DFT results

LDA gives Mo3ReS6Te2 [No. 44] an electronic density of states near the Fermi level (within about 0.4 eV) of 0.287 states/eV per atom. LAK predicts that HgScAu [No. 189] has an electronic density of states near the Fermi level (within about 0.4 eV) of 0.633 states/eV per atom. BEEF-vdW gives Ag6Cu3AlIn2 [C2/m] an electronic density of states near the Fermi level (within about 0.4 eV) of 0.286 states/eV per atom. r2SCAN gives FeRh2Te4 [No. 2] an electronic density of states near the Fermi level (within about 0.4 eV) of 0.476 states/eV per atom and a maximum local spin moment of 3.100 Bohr magnetons. LDA gives Sr3HfFeRuO9 [No. 156] an electronic density of states near the Fermi level (within about 0.4 eV) of 0.364 states/eV per atom, a spin polarization near EF of -9.87 % and a maximum local spin moment of 1.481 Bohr magnetons. HSE06 gives Ca2CoAu3 [No. 12] an electronic density of states near the Fermi level (within about 0.4 eV) of 0.380 states/eV per atom and a maximum local spin moment of 2.058 Bohr magnetons. BEEF-vdW gives Ta2Hf3CrN6 [No. 12] an electronic density of states near the Fermi level (within about 0.4 eV) of 0.393 states/eV per atom. PBEsol gives TiNi3Si2 [No. 12] an electronic density of states near the Fermi level (within about 0.4 eV) of 0.651 states/eV per atom. HSE06 gives YLu2Sc3Pd6 [No. 71] (uniaxial strain ε = +0.5% along [001]) an electronic density of states near the Fermi level (within about 0.4 eV) of 0.502 states/eV per atom, a strain energy Es of 0.160 meV per atom and a uniaxial stress σ (positive in tension) of 0.490 GPa. LDA gives La2Cu2O5 [No. 55] an electronic density of states near the Fermi level (within about 0.4 eV) of 0.244 states/eV per atom. HSE06 gives MoWIr6Ge8 [R3] an electronic density of states near the Fermi level (within about 0.4 eV) of 0.323 states/eV per atom. r2SCAN predicts that Nb3Fe2Ni [No. 139] (remark: doubtful) has an electronic density of states near the Fermi level (within about 0.4 eV) of 0.928 states/eV per atom, a spin polarization near EF of 28.29 % and a maximum local spin moment of 2.071 Bohr magnetons. r2SCAN predicts that Mn7Ga2O6 [No. 12] has an electronic density of states near the Fermi level (within about 0.4 eV) of 0.361 states/eV per atom, a spin polarization near EF of 38.84 % and a maximum local spin moment of 3.950 Bohr magnetons. LDA gives WMo2TiSe8 [No. 156] (uniaxial strain ε = +1.2% along [11-20]) an electronic density of states near the Fermi level (within about 0.4 eV) of 0.167 states/eV per atom. HSE06 gives Mn3Pt2PdNi6 [No. 25] an electronic density of states near the Fermi level (within about 0.4 eV) of 0.304 states/eV per atom, a spin polarization near EF of -30.71 % and a maximum local spin moment of 4.115 Bohr magnetons. BEEF-vdW gives TaSn4S6Se4 [P3m1] an electronic density of states near the Fermi level (within about 0.4 eV) of 0.189 states/eV per atom.